| Compound | Symmetry | Theory | Remark | Enthalpy of mixing ΔH_mix from the Immm end members HfSn2SiO8 and HfGe2SiO8 [meV per atom] |
|---|---|---|---|---|
| GeHfO8SiSn | Imm2 | LAK | doubtful: the cell and its end members may not have kept one structure | 8.545 |